Compound, Space group, System, Theory, Remark, Calculated E_LUMO − E_HOMO [eV]
Ge3Si8C, P3m1, "As substituting for Si (site 5 of 8), 1 in 32", HSE06 hybrid DFT, -, 0.000
MgCdHgTe3, P-4m2, "V substituting for Cd, 1 in 4", DFT (PBEsol), "doubtful: the moment doesn't fit the electron count, so bands are partly filled on this k-mesh", 0.000